Computed values

Within HSE06, Cu1 Mo2 Ru1 (space group No. 65) is found to have an atomic volume of 13.9 Å3/atom. Within WC, C4 Nb3 Zr1 (space group No. 221) is found to have an atomic volume of 11.4 Å3/atom. Within PBEsol, Hg3 Mg1 S4 (space group No. 156) is found to have an atomic volume of 24.7 Å3/atom. Within PBEsol, Mo1 P4 Ta2 W1 (space group No. 25) is found to have an atomic volume of 14.8 Å3/atom. Within PET-OMat-S+D3(BJ) (machine-learned potential), IBr3Cl4 (space group Pm) is found to have an atomic volume of 32.9 Å3/atom. Within EAM (force field), Mg1 Pd6 Ta1 (space group No. 123) is found to have an atomic volume of 16.0 Å3/atom. TaMo6 (space group R-3m) (+1% biaxial strain in the (0001) plane) was studied in HSE06, where its atomic volume equals 15.9 Å3/atom. CN (space group Pnnm) was studied in LDA, where its atomic volume equals 6.0 Å3/atom. BaYTe2F (space group P4/mmm) was studied in LDA, where its atomic volume equals 29.7 Å3/atom. Within LDA, Al2 Ga1 N4 Sc1 (space group No. 156) (-1.5% strain applied along the [0001] axis) is found to have an atomic volume of 11.3 Å3/atom. Ba1 Cd1 Ga1 Pt2 (space group No. 119) was studied in HSE06, where its atomic volume equals 22.8 Å3/atom. Within vdW-DF-cx, YZrIr2Al (space group I-4m2) (+1.2% uniaxial strain along [001]) is found to have an atomic volume of 19.6 Å3/atom.